Formula & Symmetry & Case & Theory & Result \\
\hline
AuHg4Zr & P6/mmm & - & r2SCAN+SOC & density of electronic states g(E) within roughly 0.2 eV on either side of the Fermi level 0.467 states/eV per atom \\
B2NRh2Sr & I4/mmm & - & HSEsol & density of electronic states g(E) within roughly 0.2 eV on either side of the Fermi level 0.136 states/eV per atom; G_Hill 76.58 GPa; modulus of elasticity (Hill average) 203.9 GPa; elastic modulus C11 254.0 GPa; elastic modulus C12 202.2 GPa; elastic modulus C13 133.1 GPa \\
AlCuTi & Immm & at the lattice parameters of TiAuAl & vdW-DF-cx & density of electronic states g(E) within roughly 0.2 eV on either side of the Fermi level 0.976 states/eV per atom \\
Al3AsBi3In & R3m & - & r2SCAN & density of electronic states g(E) within roughly 0.2 eV on either side of the Fermi level 0.044 states/eV per atom \\
GaLaNi2 & P63/mmc & - & r2SCAN+rVV10 & density of electronic states g(E) within roughly 0.2 eV on either side of the Fermi level 0.682 states/eV per atom \\
Ni5Pt & P-6m2 & +1.5% biaxial strain in (0001), no Poisson relaxation & HSEsol & density of electronic states g(E) within roughly 0.2 eV on either side of the Fermi level 0.367 states/eV per atom; spin polarization around the Fermi energy -30.77 %; largest on-site spin moment 1.295 Bohr magnetons \\
CaN4Sr & C2 & uniaxially strained by -1% along [010] & PBEsol & density of electronic states g(E) within roughly 0.2 eV on either side of the Fermi level 0.424 states/eV per atom; E(ε) − E(0) 0.227 meV atom⁻¹; longitudinal stress in uniaxial tension (+) or compression (−) -0.634 GPa \\
SrMgCu2Ag2 & P-3m1 & on the lattice of SrMgCu2Zn2 & HSE12s & density of electronic states g(E) within roughly 0.2 eV on either side of the Fermi level 0.310 states/eV per atom \\
AlHg3La & I4mm & under biaxial strain of -1% in the (001) plane & HSE06 & density of electronic states g(E) within roughly 0.2 eV on either side of the Fermi level 0.347 states/eV per atom \\
Pt3S3SeTe2 & P3m1 & under biaxial strain of -1.2% in the (0001) plane & LDA & density of electronic states g(E) within roughly 0.2 eV on either side of the Fermi level 0.317 states/eV per atom \\
Sn2S3Te & Pm & - & rVV10 & density of electronic states g(E) within roughly 0.2 eV on either side of the Fermi level 0.230 states/eV per atom \\
MoRu & Pm-3m & on the lattice of VRu & optB86b-vdW+SOC & density of electronic states g(E) within roughly 0.2 eV on either side of the Fermi level 1.889 states/eV per atom \\